Relaxed structures from a DFT study of HI adsorbed on Mo(110) precovered with 10.7 F per nm²

They can include metastable forms and reference structures, such as a clean host or a free molecule. Learned potentials proposed many of the starting structures, and made any amorphous part.

A slab (F12HIMo64), relaxed in rev-vdW-DF2 with the first 32 atoms held:
78
Lattice="10.9074 0 0 -3.6358 10.2836 0 0 0 22.5" pbc="T T F"
Mo 0 0 6
Mo 2.727 0 6
Mo 5.454 0 6
Mo 8.181 0 6
Mo -0.909 2.571 6
Mo 1.818 2.571 6
Mo 4.545 2.571 6
Mo 7.272 2.571 6
Mo -1.818 5.142 6
Mo 0.909 5.142 6
Mo 3.636 5.142 6
Mo 6.363 5.142 6
Mo -2.727 7.713 6
Mo 0 7.713 6
Mo 2.727 7.713 6
Mo 5.454 7.713 6
Mo 0.909 1.285 8.226
Mo 3.636 1.285 8.226
Mo 6.363 1.285 8.226
Mo 9.089 1.285 8.226
Mo 0 3.856 8.226
Mo 2.727 3.856 8.226
Mo 5.454 3.856 8.226
Mo 8.181 3.856 8.226
Mo -0.909 6.427 8.226
Mo 1.818 6.427 8.226
Mo 4.545 6.427 8.226
Mo 7.272 6.427 8.226
Mo -1.818 8.998 8.226
Mo 0.909 8.998 8.226
Mo 3.636 8.998 8.226
Mo 6.363 8.998 8.226
Mo 8.179 0.02 10.429
Mo -1.792 5.115 10.424
Mo 3.638 5.123 10.426
Mo 2.719 7.7 10.441
Mo -3.597 10.267 10.434
Mo 5.438 0.017 10.457
Mo 1.805 2.573 10.472
Mo 4.558 2.592 10.478
Mo 7.256 2.573 10.526
Mo 9.998 2.567 10.476
Mo 0.913 5.136 10.505
Mo 6.38 5.133 10.472
Mo -2.717 7.704 10.475
Mo -0.003 7.715 10.502
Mo 5.481 7.691 10.453
Mo -0.924 10.263 10.46
Mo 3.639 9.034 12.442
Mo 3.666 1.259 12.466
Mo 9.205 1.113 12.616
Mo 7.468 6.272 12.637
Mo 4.509 6.445 12.611
Mo -0.931 6.471 12.646
Mo 6.293 9.003 12.59
Mo 0.846 1.248 12.713
Mo -0.054 3.728 12.699
Mo 2.764 3.909 12.723
Mo 5.353 3.868 12.705
Mo 8.201 3.897 12.693
Mo 2.031 6.403 12.678
Mo 0.901 9.013 12.701
Mo 6.444 1.244 12.822
Mo -1.746 9.026 12.756
H 2.513 9.821 13.636
F 0.363 5.475 13.989
F 7.414 7.973 14.019
F 4.774 8.152 14.029
F 1.323 2.944 14.124
F 6.741 3.195 14.129
F 5.863 5.703 14.06
F 1.636 7.688 14.248
F 1.349 0.046 14.334
F 8.049 1.094 14.314
F 9.467 3.594 14.302
F -1.005 7.78 14.298
F 4.015 3.831 14.37
I 4.451 0.735 15.08

A slab (F12HIMo64), relaxed in rev-vdW-DF2 with the first 32 atoms held:
78
Lattice="10.9074 0 0 -3.6358 10.2836 0 0 0 22.5" pbc="T T F"
Mo 0 0 6
Mo 2.727 0 6
Mo 5.454 0 6
Mo 8.181 0 6
Mo -0.909 2.571 6
Mo 1.818 2.571 6
Mo 4.545 2.571 6
Mo 7.272 2.571 6
Mo -1.818 5.142 6
Mo 0.909 5.142 6
Mo 3.636 5.142 6
Mo 6.363 5.142 6
Mo -2.727 7.713 6
Mo 0 7.713 6
Mo 2.727 7.713 6
Mo 5.454 7.713 6
Mo 0.909 1.285 8.226
Mo 3.636 1.285 8.226
Mo 6.363 1.285 8.226
Mo 9.089 1.285 8.226
Mo 0 3.856 8.226
Mo 2.727 3.856 8.226
Mo 5.454 3.856 8.226
Mo 8.181 3.856 8.226
Mo -0.909 6.427 8.226
Mo 1.818 6.427 8.226
Mo 4.545 6.427 8.226
Mo 7.272 6.427 8.226
Mo -1.818 8.998 8.226
Mo 0.909 8.998 8.226
Mo 3.636 8.998 8.226
Mo 6.363 8.998 8.226
Mo -0.884 2.554 10.432
Mo 4.559 2.558 10.422
Mo -2.707 7.704 10.417
Mo 2.723 7.717 10.409
Mo 5.463 7.72 10.439
Mo 5.461 0.013 10.486
Mo 1.841 2.559 10.493
Mo 7.296 2.56 10.477
Mo -1.813 5.133 10.468
Mo 3.646 5.141 10.474
Mo 6.378 5.127 10.482
Mo 0.911 5.15 10.497
Mo -0.011 7.705 10.466
Mo -3.622 10.283 10.489
Mo -0.909 10.28 10.496
Mo 4.539 10.278 10.505
Mo 1.055 8.889 12.548
Mo 0.006 3.846 12.617
Mo 5.492 3.812 12.606
Mo 1.821 6.439 12.636
Mo 7.264 6.415 12.597
Mo 4.437 6.452 12.562
Mo 6.497 8.813 12.617
Mo 0.861 1.191 12.709
Mo 3.676 1.348 12.731
Mo 6.279 1.253 12.665
Mo 9.133 1.338 12.704
Mo 2.944 3.711 12.653
Mo 8.396 3.7 12.663
Mo -0.909 6.495 12.684
Mo 3.724 8.947 12.67
Mo -1.88 8.96 12.71
F 5.747 5.6 14.004
F 2.243 0.368 14.12
F 7.645 0.5 14.091
F 1.307 3.044 14.08
F 6.832 3.172 14.119
F 8.436 5.437 14.063
F 0.331 5.521 14.098
F 3.019 5.477 14.106
F 10.389 1.02 14.332
F 5.154 8.565 14.252
F 4.964 1.207 14.36
F -1.298 7.795 14.362
I 1.276 8.544 15.498
H 2.676 9.346 15.815

A slab (F12HIMo64), relaxed in rev-vdW-DF2 with the first 32 atoms held:
78
Lattice="10.9074 0 0 -3.6358 10.2836 0 0 0 22.5" pbc="T T F"
Mo 0 0 6
Mo 2.727 0 6
Mo 5.454 0 6
Mo 8.181 0 6
Mo -0.909 2.571 6
Mo 1.818 2.571 6
Mo 4.545 2.571 6
Mo 7.272 2.571 6
Mo -1.818 5.142 6
Mo 0.909 5.142 6
Mo 3.636 5.142 6
Mo 6.363 5.142 6
Mo -2.727 7.713 6
Mo 0 7.713 6
Mo 2.727 7.713 6
Mo 5.454 7.713 6
Mo 0.909 1.285 8.226
Mo 3.636 1.285 8.226
Mo 6.363 1.285 8.226
Mo 9.089 1.285 8.226
Mo 0 3.856 8.226
Mo 2.727 3.856 8.226
Mo 5.454 3.856 8.226
Mo 8.181 3.856 8.226
Mo -0.909 6.427 8.226
Mo 1.818 6.427 8.226
Mo 4.545 6.427 8.226
Mo 7.272 6.427 8.226
Mo -1.818 8.998 8.226
Mo 0.909 8.998 8.226
Mo 3.636 8.998 8.226
Mo 6.363 8.998 8.226
Mo 7.254 2.549 10.444
Mo 1.821 2.563 10.425
Mo 6.35 5.126 10.433
Mo -0.024 7.713 10.437
Mo 2.747 7.69 10.438
Mo 5.46 7.709 10.425
Mo -0.919 10.27 10.45
Mo 4.548 10.266 10.408
Mo -0.894 2.553 10.478
Mo 4.552 2.55 10.549
Mo -1.815 5.133 10.521
Mo 0.91 5.131 10.465
Mo 3.681 5.115 10.498
Mo -2.709 7.693 10.539
Mo -3.608 10.27 10.5
Mo 1.813 10.282 10.468
Mo 1.797 6.55 12.536
Mo 0.988 1.245 12.646
Mo 3.548 1.292 12.627
Mo 9.021 1.308 12.622
Mo 2.684 3.843 12.626
Mo 8.155 3.899 12.596
Mo 7.204 6.449 12.602
Mo 3.755 8.946 12.621
Mo 1.011 8.992 12.551
Mo 6.339 9.036 12.614
Mo 6.556 1.252 12.702
Mo 0.203 3.78 12.689
Mo 4.621 6.359 12.661
Mo 5.662 3.856 12.807
Mo -0.7 6.502 12.793
Mo -1.638 8.975 12.796
F 9.358 2.942 14.047
F 8.422 5.497 14.03
F 2.873 5.558 14.04
F 4.766 0.289 14.056
F 10.171 0.38 14.1
F 3.842 2.904 14.087
F 7.427 8.035 14.089
F 1.844 0.191 14.307
F 0.064 5.131 14.274
F 5.4 5.28 14.349
F 6.343 2.502 14.361
F -0.944 7.807 14.414
I 3.812 8.888 15.451
H 2.549 9.836 15.963

A slab (F12HIMo64), relaxed in rev-vdW-DF2 with the first 32 atoms held:
78
Lattice="10.9074 0 0 -3.6358 10.2836 0 0 0 22.5" pbc="T T F"
Mo 0 0 6
Mo 2.727 0 6
Mo 5.454 0 6
Mo 8.181 0 6
Mo -0.909 2.571 6
Mo 1.818 2.571 6
Mo 4.545 2.571 6
Mo 7.272 2.571 6
Mo -1.818 5.142 6
Mo 0.909 5.142 6
Mo 3.636 5.142 6
Mo 6.363 5.142 6
Mo -2.727 7.713 6
Mo 0 7.713 6
Mo 2.727 7.713 6
Mo 5.454 7.713 6
Mo 0.909 1.285 8.226
Mo 3.636 1.285 8.226
Mo 6.363 1.285 8.226
Mo 9.089 1.285 8.226
Mo 0 3.856 8.226
Mo 2.727 3.856 8.226
Mo 5.454 3.856 8.226
Mo 8.181 3.856 8.226
Mo -0.909 6.427 8.226
Mo 1.818 6.427 8.226
Mo 4.545 6.427 8.226
Mo 7.272 6.427 8.226
Mo -1.818 8.998 8.226
Mo 0.909 8.998 8.226
Mo 3.636 8.998 8.226
Mo 6.363 8.998 8.226
Mo 8.181 0.019 10.424
Mo -0.889 2.552 10.431
Mo -1.81 5.121 10.45
Mo 3.646 5.12 10.427
Mo 2.722 7.695 10.444
Mo -3.61 10.265 10.45
Mo 5.442 0.012 10.456
Mo 1.812 2.563 10.484
Mo 4.566 2.581 10.483
Mo 7.267 2.564 10.498
Mo 0.912 5.132 10.505
Mo 6.386 5.136 10.484
Mo -2.707 7.703 10.486
Mo -0.003 7.715 10.493
Mo 5.492 7.681 10.455
Mo -0.925 10.27 10.465
Mo 3.646 9.051 12.435
Mo 3.689 1.246 12.479
Mo 9.196 1.177 12.649
Mo 0 3.813 12.632
Mo 8.324 3.764 12.592
Mo 4.523 6.436 12.606
Mo 7.406 6.357 12.646
Mo 6.314 8.987 12.568
Mo 0.811 1.274 12.734
Mo 2.821 3.891 12.731
Mo 5.368 3.89 12.699
Mo 2.032 6.343 12.68
Mo -0.899 6.523 12.694
Mo 0.891 8.948 12.685
Mo 6.462 1.24 12.84
Mo -1.757 9.05 12.759
H 2.47 9.814 13.6
F 0.329 5.43 14.047
F 4.752 8.148 14.023
F 1.296 2.963 14.108
F 6.791 3.182 14.079
F 8.553 5.382 14.138
F 5.853 5.697 14.065
F 7.428 8.043 14.065
F 1.697 7.659 14.234
F 1.381 0.093 14.339
F -0.933 7.877 14.312
F 8.066 1.052 14.356
F 4.04 3.816 14.394
I 4.516 0.778 15.095

A slab (F12Mo64), relaxed in rev-vdW-DF2 with the first 32 atoms held:
76
Lattice="10.9074 0 0 -3.6358 10.2836 0 0 0 22.5" pbc="T T F"
Mo 0 0 6
Mo 2.727 0 6
Mo 5.454 0 6
Mo 8.181 0 6
Mo -0.909 2.571 6
Mo 1.818 2.571 6
Mo 4.545 2.571 6
Mo 7.272 2.571 6
Mo -1.818 5.142 6
Mo 0.909 5.142 6
Mo 3.636 5.142 6
Mo 6.363 5.142 6
Mo -2.727 7.713 6
Mo 0 7.713 6
Mo 2.727 7.713 6
Mo 5.454 7.713 6
Mo 0.909 1.285 8.226
Mo 3.636 1.285 8.226
Mo 6.363 1.285 8.226
Mo 9.089 1.285 8.226
Mo 0 3.856 8.226
Mo 2.727 3.856 8.226
Mo 5.454 3.856 8.226
Mo 8.181 3.856 8.226
Mo -0.909 6.427 8.226
Mo 1.818 6.427 8.226
Mo 4.545 6.427 8.226
Mo 7.272 6.427 8.226
Mo -1.818 8.998 8.226
Mo 0.909 8.998 8.226
Mo 3.636 8.998 8.226
Mo 6.363 8.998 8.226
Mo -0.887 2.56 10.429
Mo 4.554 2.558 10.415
Mo -2.701 7.7 10.418
Mo 2.736 7.709 10.406
Mo 5.464 7.723 10.443
Mo 0.014 0.004 10.483
Mo 2.728 0 10.496
Mo 1.837 2.578 10.492
Mo 7.291 2.562 10.468
Mo -1.814 5.132 10.47
Mo 0.912 5.144 10.496
Mo 3.65 5.138 10.491
Mo 6.375 5.125 10.481
Mo 0.002 7.714 10.486
Mo 1.829 10.274 10.486
Mo 4.549 10.276 10.498
Mo 6.325 1.302 12.62
Mo 5.487 3.77 12.632
Mo -0.002 3.859 12.626
Mo 4.465 6.422 12.575
Mo 7.258 6.41 12.603
Mo 6.518 8.808 12.623
Mo 1.135 8.9 12.598
Mo 0.862 1.211 12.694
Mo 3.662 1.289 12.662
Mo 9.142 1.329 12.684
Mo 2.944 3.699 12.662
Mo 8.387 3.707 12.663
Mo -0.875 6.488 12.694
Mo 1.8 6.479 12.664
Mo 3.745 8.917 12.689
Mo -1.883 8.964 12.705
F 7.631 0.468 14.042
F 5.766 5.565 14.016
F 4.85 0.325 14.13
F 2.218 0.362 14.092
F 1.315 3.052 14.079
F 0.371 5.52 14.101
F 3.044 5.539 14.099
F 8.448 5.468 14.068
F 6.784 3.093 14.157
F 5.183 8.572 14.249
F 10.39 0.993 14.309
F -1.139 7.87 14.306
